According to binary-encounter-Bethe (BEB) theory on Hartree-Fock orbitals with an ωB97M-V threshold, gaseous S3 (name: trisulfur) (remark: not checked against measurements) has a Maxwell-averaged electron ionisation rate coefficient ⟨σv⟩ at T$_{e}$ = 2 eV of 5.4e-16 m³/s, a Maxwell-averaged electron ionisation rate coefficient ⟨σv⟩ at T$_{e}$ = 3 eV of 3.8e-15 m³/s and a Maxwell-averaged electron ionisation rate coefficient ⟨σv⟩ at T$_{e}$ = 5 eV of 2.1e-14 m³/s.
According to HISS, a $\mathrm{K_{Al}}$ center in 2H-aluminium nitride (total magnetization (μB): 1 for q = -1, 0 for q = -2) (remark: this method missed its lab check) has an E(-1/-2) - E$_{VBM}$ of 2.67 eV and an E$_{CBM}$ - E(-1/-2) of 3.95 eV.
At the LDA on PBEsol geometries level, niobium atoms randomly occupying nickel lattice sites in nickel monosilicide (NiSi) (Pnma) (6.2 defects per 100 lattice sites, i.e. 12% of the Ni sublattice) (remark: a cell changed shape, which a film might not allow; not fully relaxed) shows a Fermi-level DOS per atom of 0.36 states/(eV atom).
According to rev-vdW-DF2, surface-bound CH$_{3}$C(CH$_{2}$)NH$_{2}$ on aluminum-terminated NiAl(100) (remark: this method missed its lab check on binding energies) has an adsorption Gibbs free energy ΔG$_{ads}$(T, p) at T = 200 °C and p = 10 Pa, harmonic approximation of -1.15 eV, an adsorption Gibbs free energy ΔG$_{ads}$(T, p) at T = 300 °C and p = 10 Pa, harmonic approximation of -0.85 eV and an adsorption Gibbs free energy ΔG$_{ads}$(T, p) at T = 400 °C and p = 10 Pa, harmonic approximation of -0.56 eV.
According to PBEsol on rescaled r2SCAN geometries, the interstitial-substitutional C-S pair (S on the Mo site) in molybdenum (Mo) (Im-3m) (supercell with 108 lattice sites) (remark: not checked against measurements; the interaction reaches far, so further shells and periodic images may matter; only an order of magnitude, with no vibrational entropy) has a log₁₀ K$_{eq}$ for the pairing reaction X + Y ⇌ XY at 100 °C (dilute limit, concentrations normalized per host atom) of 12.6 and a log₁₀ K$_{eq}$ for the pairing reaction X + Y ⇌ XY at 400 °C (dilute limit, concentrations normalized per host atom) of 6.8.
At the HSE06 ΔSCF level, a Si atom (bonded to 4 Si at 2.31 to 2.35 Å; 4.0 Å from the defect's centre; 4.2 Å into the Si from the interface) at a Si vacancy (charge -1; spin moment 1 μB; 0.9 Å into the Si from the interface) in a stack of SiO$_{2}$-covered Si(111) (remark: atoms' shifts narrowly missed their lab check; one small model of the interface; the mean of any spin-split line; the carrier is trapped on other atoms nearby; the frozen core made Si's shifts 12% too large in test molecules; not converged with the cell's size) shows a Si 2p BE shift (zero at the mean line inside defect-free Si) of -0.57 eV.
According to DFT (LDA), polar orthorhombic Hf$_{0.5}$Zr$_{0.5}$O$_{2}$ (space group 29) with cation-site Ba at 6.25% and compensating O vacancies on 3.12% of the O sublattice (coherently strained (111) film, 0% biaxial, disorder represented by one Hf$_{15}$Zr$_{15}$Ba$_{2}$O$_{62}$ quasirandom cell, single ferroelectric domain, 1-axis long, 3-axis parallel to the fluorite-referenced polarization) (remark: not checked against measurements) has an effective thin-film piezoelectric coefficient d$_{33}$,f (substrate-clamped, along the surface normal) of -3.90 pm/V.
According to r2SCAN+rVV10//rev-vdW-DF2, the reaction Rh(acac)(cod)* → Rh(CH3C(O)CHC(CH2)O)(cod)* + H* on Rh(111) precovered with 5.1 O per nm² (1.57 nm² cell, acac: acetylacetonate, cod: 1,5-cyclooctadiene) (remark: the same calculation in rev-vdW-DF2 missed its lab check on clean surfaces' barriers; the slab's lower magnetic state isn't used) has a reaction barrier measured from the adsorbed reactant of 0.59 eV and an E$_{TS}$(covered) − E$_{TS}$(clean), both relative to the gas phase of 0.90 eV.
At the r2SCAN with half a core hole level, the mean spectrum of 8 random O atoms in non-crystalline In-Zn oxide of metal composition In:Zn = 1:5 (quenched, defect-free, sample ID 4, 1 eV broadening applied, energy calibrant: measured ZnO peak) (remark: not checked against measurements; a learned potential made the glass) shows an O K-edge σ$_{abs}$ at peak 1 of 2 of 0.95 Mb and a cross section at the 2nd of 2 maxima in the O K-edge NEXAFS of 0.91 Mb.
According to r2SCAN+rVV10, the reaction P2(g) → P2* (adsorption of a growth species) on pristine (110) facet of AlAs (1.36 nm² surface cell) has a shortest bond from the adsorbed P to the surface's Al of 2.38 Å and a shortest bond from the adsorbed P to the surface's As of 2.51 Å.
At the r2SCAN+rVV10 level, a free-standing Hf$_{0.5}$Zr$_{0.5}$O$_{2}$ slab (parent phase: polar orthorhombic Pca21, orientation: (101), cation layers: 8) (alternating hafnium and zirconium planes, polar along c, oxygen atoms added in peroxide form, 1 for every 37 Å² of each face) (remark: not checked against measurements; it may have no barrier to the lower form; only metastable) shows an average M–O_3c bond length on the negative polar face of 2.11 angstrom, a Bader charge averaged over O atoms bound to 3 cations on the face with negative polarization charge of -1.30 e, a mean bond length of peroxide O bound to 1 cation (at the polarization's negative face) of 2.00 Å and a mean Bader charge of peroxide O bound to 1 cation (at the polarization's negative face) of -0.62 e.
At the PBEsol on r2SCAN+rVV10 geometries level, ferroelectric orthorhombic (Pca2_1) Hf$_{0.5}$Zr$_{0.5}$O$_{2}$(001) sandwiched between short-circuited Si-terminated CoSi$_{2}$(001) electrodes (8 cation planes thick, ordered alloy, fluorite-type CoSi2 strained to fit the film, abrupt single-domain model, polarization counted from cubic fluorite, with 1/2 O added and 1/2 H added for each outermost cation at its top interface, polarized toward the top interface) (remark: the same calculation in HSE06 missed its lab check; the electrode is strained by up to 5.1%; an electrode reconstructed; electrons in the film probably pin an interface's barrier) shows an n-type Schottky barrier with polarisation pointing away from the interface of 1.16 eV, a Schottky barrier for electrons Φ$_{Bn}$ (P toward the contact) of 0.36 eV, a hole SBH at the interface on the tail side of the polarization vector of 2.85 eV and a hole Schottky barrier height with polarization pointing toward the interface of 3.65 eV.